Computed values

bare Si(100) slab with p(2×2) dimer buckling, surface Si atom (bonded to 3 Si, and to In of the adsorbate; 0.4 Å below the adsorbate-free surface's top heavy atom; one of 2 alike) beside reacted InCl3 (split into In (on Si) and 3 × Cl (on Si)), adsorption density 0.85 nm⁻² by r2SCAN+rVV10 (remark: other products may be lower) => shortest Si–Si bond 2.35 Å, maximum Si–Si bond length 2.41 Å, Si–In bond length to the adsorbate 2.70 Å